Simulation summary

WSi2 (space group I4/mmm), Ti migration by the vacancy mechanism, on W's site, paired with a vacancy of W; PBEsol on r2SCAN geometries (remark: not checked against measurements; an upper bound; activation energies built on it missed their lab check); migration barrier within the (001) plane: 6.75 eV; E_saddle,max (solute hops) − E_min (solute–vacancy pair): 5.19 eV
monoclinic GaInO4Zn (space group P2/m), interstitial O neighboring interstitial O (O_i–O_i), Ga and Zn ordered in rows, charge -2, C1 symmetry, local vibrational mode: the highest of 2, mainly a stretch of O-O; DFT-r2SCAN (remark: its lab check passed, but had no case like this; the structure may be metastable in r2SCAN; may depend on the cell's size and k-points); harmonic vibrational frequency: 885 1/cm; ω_harm (¹⁸O substituted for ¹⁶O at both defect O atoms): 860 1/cm; harmonic vibrational frequency with one ¹⁶O atom 1.50 Å from the defect's O replaced by ¹⁸O: 861 1/cm
the gas-phase dissociative electron attachment e⁻ + Rh(O2CH)3 → Rh(O2CH)2⁻ + O2CH; ωB97M-V//ωB97X-D3(BJ) (remark: not checked against measurements); thermochemical threshold at 0 K: 0.94 eV
Ce-doped antipolar orthorhombic Pbca Hf0.5Zr0.5O2 with 12.5% of the cation sites occupied by Ce, stress-free, one quasi-random Hf14Zr14Ce4O64 cell; r2SCAN+rVV10; mean Bader charge on Ce atoms: 2.41 e; mean Bader charge on Hf atoms: 2.73 e; mean Bader charge on Zr atoms: 2.69 e; mean Bader charge on O atoms: -1.34 e
polar orthorhombic (Pca21) ZrO2 with Gd on 3.12% of the cation sites and Ta on 3.12% of the cation sites, stress-free, one quasi-random Zr30GdTaO64 cell, uniform polarization reversal with oxygen crossing the cation planes, through Pbcm; r2SCAN+rVV10; mean anion travel with respect to the cation sublattice: 0.697 Å; path-averaged Z* per anion: -2.02 e
polar orthorhombic (Pca21) ZrO2 with Y on 12.5% of the cation sites and Nb on 12.5% of the cation sites, stress-free, one quasi-random Zr24Y4Nb4O64 cell, single domain, axis 1 the long one and 3 along the polarization as counted from fluorite; DFT-PBEsol (remark: not checked against measurements); piezoelectric charge coefficient (d33): -3.2 pm/V; piezoelectric charge coefficient (d31): -4.4 pm/V; piezoelectric charge coefficient (d32): -3.0 pm/V; piezoelectric charge coefficient (d15): -4.2 pm/V; piezoelectric charge coefficient (d24): 11.5 pm/V; d33,f (clamped film, along c): -5.45 pm/V
cubic CdTe (space group F-43m), γ-line for a rigid shift of 1/2[1-10] on the (111) plane, in the shuffle set, under 2% tensile biaxial strain in the plane; DFT-r2SCAN (remark: not checked against measurements); unstable stacking fault energy γ_usf with in-plane relaxation also allowed: 436 mJ/m²; fraction of the full slip at which the generalized stacking fault energy peaks, also relaxed laterally: 0.5
two-atom system of uncharged Nb and Sn in free space, lowest electronic state found, spin-unrestricted; scalar-relativistic r2SCAN; N↑ − N↓ at 0.8 Å separation: 1; N↑ − N↓ at 0.9 Å separation: 1; N↑ − N↓ at 1 Å separation: 1; N↑ − N↓ at 1.1 Å separation: 1; N↑ − N↓ at 1.2 Å separation: 1; N↑ − N↓ at 1.3 Å separation: 3
4H-CSi, interstitial C neighboring a N interstitial (C_i–N_i), 4H polytype, charge 0, spin 1/2, about C1 symmetry, nucleus: C with 4 Si at 1.82 to 1.91 Å, 2.83 Å from the atom with the most spin; PBEsol on HSE06 geometries (remark: this charge is never the stable one); carbon-13 contact hyperfine coupling: 36.3 MHz; b(¹³C) (where A∥ = a + 2b): 3.79 MHz; spin-up minus spin-down electron count in the atom's Voronoi cell: 0.039 electrons
non-crystalline Si3N4 functionalized with NH2 at 4.3 groups/nm² and NH at 4.3 groups/nm², surface N atom (bonded to 2 H and Si, and to B of the adsorbate; 0.9 Å below the adsorbate-free surface's top heavy atom) beside reacted B2H6 (rearranged), coverage 0.86 per nm²; HSE06 ΔSCF on r2SCAN+rVV10 geometries (remark: its lab check passed, but had no case like this; one small patch, and a learned potential made the glass; the surface is metastable, as it has a lower form; other products may be lower); BE(N 1s) relative to E_vac of the surface prior to adsorption (single-line experimental calibration): 404.08 eV; N 1s CLS relative to the substrate component: 3.01 eV
SiO2 (amorphous, dried, strained exposed Si, 1.4 free OH/nm²), HfCl4 adsorbed on a full inhibitor layer of aniline (bound by aniline → C6H6N* + H*; 1.4 per nm²), 1.45 nm² cell, gas at 10 Pa; transition-state theory on rev-vdW-DF2//r2SCAN+rVV10 (remark: not checked against measurements; one patch of a glass that a learned potential made; the slab has a lower form; with estimated vibrations); base-10 logarithm of the equilibrium fractional coverage of the intact adsorbate at 250 °C, without reactions: -5.2
cyclo[CH2CH2CH2CH2CH2] adsorbed on Ru/Si-terminated CsCl-type RuSi(110); rev-vdW-DF2; r_max(C–C), adsorbate-internal bonds: 1.55 Å
Pca2₁ ZrO2 with 12.5% Ti on the cation sites, (111) film at -2% biaxial strain, one quasi-random Zr28Ti4O64 cell, single domain, axis 1 the long one and 3 along the polarization as counted from fluorite; DFT-PBEsol (remark: not checked against measurements); effective piezoelectric coefficient d33,f of a clamped film along the film normal: -3.55 pm/V
solid In(py)Br3, molecular crystal, space group Pbca, 8 formula units per primitive cell; PBE0-D4//rev-vdW-DF2 (remark: the same calculation in rev-vdW-DF2 missed its lab check on differences between like compounds; the crystal's structure is less sure, from a coarse mesh); static energy of sublimation ΔE_sub, phonons and molecular vibrations excluded: 121.3 kJ/mol; solid-to-gas enthalpy change at 298 K: 115.9 kJ/mol; static sublimation energy (D4 dispersion term only): 98.5 kJ/mol
C49 HfSi2 (space group Cmcm); r2SCAN+SOC + Boltzmann transport (remark: the same calculation in r2SCAN missed its lab check); electrical resistivity due to phonon scattering at 373 K, current along a: 20.2 μΩ-cm; phonon-limited electrical resistivity along b at 373 K: 52.7 μΩ-cm; c-axis phonon-limited resistivity at 373 K: 16.5 μΩ-cm; directionally averaged electron-phonon resistivity at 373 K: 23.2 μΩ-cm
amorphous HfO2 with 6.7 OH per nm², reaction O-[C5H13O2Si]* + Hf(OtBu)4 → O-Hf(OtBu)3* + [C5H13O2Si]OtBu* (Hf(OtBu)4 = tetrakis(tert-butoxo)hafnium) at a full inhibitor layer of trimethoxy(propyl)silane (bound by Si(nPr)(OMe)3 + H* → SiC5H13O2* + CH4O; 2.5 per nm²), less one molecule per cell,, 1.19 nm² cell, gas at 10 Pa; transition-state theory on HSE06-D3(BJ)//r2SCAN+rVV10 (remark: not checked against measurements; an unconfirmed saddle; crowded by its periodic images; one patch of a glass that a learned potential made; with estimated vibrations); log10(k/s⁻¹) from the adsorbed state at 250 °C: -10.1
the gas-phase reaction CrO2(OiPr)2 → CrO2(OH)(OiPr) + propene; r2SCAN-D4//PBE0-D3(BJ) (remark: not checked against measurements); ΔH_rxn at 298 K: 86.8 kJ/mol
orthorhombic Ni2Si (space group Pnma), H_i migration; PBEsol on rescaled r2SCAN geometries (remark: not checked against measurements; reaching this path from the most stable site may cost more); migration barrier for 3D diffusion without ZPE correction: 0.53 eV; ZPE-corrected 3D migration barrier (ZPE from r2SCAN): 0.57 eV
NH2 on CH2CHCH2-precovered Rh(111) (2.0 CH2CHCH2/nm²), 1.01 nm² cell; rev-vdW-DF2; shortest N-Rh distance (adsorbate N, surface Rh): 2.06 Å; d_N–H of the adsorbed species: 1.02 Å
Al(N(CH3)2)(C2H5)2(ads) on Al3Ti(110) with outermost Al layer; rev-vdW-DF2 (remark: this method missed its lab check on binding energies; some starts fell apart, so it may be short-lived); harmonic ΔG_ads at 200 °C, 10 Pa: -0.34 eV; harmonic ΔG_ads at 300 °C, 10 Pa: -0.04 eV; harmonic ΔG_ads at 400 °C, 10 Pa: 0.27 eV
two-atom system of uncharged Li and V in free space, lowest electronic state found, head-on collision, by centre-of-mass energy; scalar-relativistic MP2 (remark: not checked against measurements); closest-approach distance at 3000 eV: 0.1415 Å
Ti(N(CH3)2)Cl adsorbed on Al-terminated γ-TiAl(110); rev-vdW-DF2 (remark: this method missed its lab check); E_f [Ti(s)/CH4(g)/NH3(g)/HCl(g)/H2(g) references]: -1.39 eV
amorphous WO3 with 4.1 OH/nm² (model of the native oxide on W), reaction O-H* + MoCl5 → O-MoCl4* + HCl at a full inhibitor layer of (dimethylamino)trimethylsilane (bound by SiMe3(NMe2) + H* → SiC3H9* + C2H7N; 2.7 per nm²), less one molecule per cell,, 1.46 nm² cell; r2SCAN+rVV10 (remark: not checked against measurements; from a constrained structure, not a true saddle; may be too low, as electrons probably enter the slab's coarsely sampled conduction band; one patch of a glass that a learned potential made); E_TS − E(separated reactants): 0.60 eV; reaction barrier from the adsorbed state: 1.49 eV; ΔE_TS, inhibited minus uninhibited surface, each at its best site: 0.80 eV
bare, unpassivated (0001) surface of the α polymorph of Al2O3, surface Al atom (bonded to 3 O, and to Cl of the adsorbate; 0.3 Å above the adsorbate-free surface's top heavy atom) beside reacted SiCl4 (split into Cl3Si (on Al and O) and Cl (on Al)), coverage 0.73 per nm²; HSE06 ΔSCF on r2SCAN+rVV10 geometries (remark: its lab check passed, but had no case like this; other products may be lower); Al 2p3/2 CLS relative to the substrate component: 0.30 eV
polar orthorhombic (Pca21) HfO2 with Y on 12.5% of the cation sites and compensating vacancies on 3.12% of the O sites, with the dopants filling adjacent cation planes in turn, normal to the polar phase's a axis, stress-free, Hf28Y4O62 cell; DFT-r2SCAN (remark: not checked against measurements); direction-averaged optical permittivity: 4.57
gaseous Ti(SMe)4, name: tetrakis(methanethiolato)titanium; ωB97M-V//ωB97X-D3(BJ); E(cation//rearranged cation) − E(cation//neutral): -0.64 eV; E(anion, optimized) − E(anion, neutral geometry): -0.55 eV
trigonal Al3Ni2 (space group P-3m1), Al-on-Ni antisite (Al_Ni); RPBE + dilute-defect thermodynamics (remark: not checked against measurements); effective defect formation energy in the stoichiometric compound at low temperature: 0.56 eV
orthorhombic Si2Ti (space group Fddd), Mo_i migration, axes a < b < c; DFT-r2SCAN; Bader charge on Mo in the most stable configuration: 0.10 e; local magnetic moment on Mo in the most stable configuration: 0.0 μB; defect-induced volume change upon relaxation, lowest-energy state: 21.2 Å3; shortest Mo-Si distance in the lowest-energy state: 2.50 Å; shortest Mo-Ti distance in the lowest-energy state: 2.52 Å
Si(100)-(2×1) surface with every surface dimer terminated by one F per atom, etch step F2(g) → F (on a further Si) + F (on the site's own Si and its neighbour Si), with the surface's Si-Si parted (the first reaction of F2 near the Si-O back bond of (*O)(*Si)(*SiF)SiF; O inserted in one of its back bonds), 1.18 nm² cell; HSE06-D3(BJ)//r2SCAN+rVV10 (remark: r2SCAN+rVV10 missed its lab check on barriers; another bond may react more easily); energy barrier from the adsorbed state: 0.03 eV; transition-state energy vs. reactants at infinite separation: -0.02 eV; reverse barrier: 6.53 eV; overall barrier (largest rise from any state to a later one): 0.03 eV
L12 Al3Sc (space group Pm-3m), Nb on Sc's site; DFT-r2SCAN (remark: not checked against measurements); relaxation volume: -7.0 Å3; formation energy sensitivity to equibiaxial tensile strain in the (001) plane, ∂E_form/∂ε: 65 meV/%; dE_f/dε (uniaxial stress ∥ [100], tensile ε > 0): 27 meV/%
an O vacancy near the interface of monoclinic ZrO2(001) on amorphous SiO2, 0.2 Å into the monoclinic ZrO2 from interface 1, total charge +1, reaction: H in the O vacancy → the vacancy + H on a nearby anion; DFT-HSE06 (remark: one path at one site in one model; not checked against measurements); reaction energy: 1.79 eV
reaction dmap* → CH3N(CH3)CH2C(CH3)O* + H* on Ni(111), dmap: 1-dimethylamino-2-propoxide; harmonic transition-state theory on rev-vdW-DF2 (remark: this method missed its lab check on barriers); decadic logarithm of the forward rate coefficient in s⁻¹ at 200 °C: 5.6; decadic logarithm of the forward rate coefficient in s⁻¹ at 300 °C: 6.9; decadic logarithm of the forward rate coefficient in s⁻¹ at 400 °C: 7.9; log10(k_rev/s⁻¹) at 300 °C, per site at unit coverages: 7.0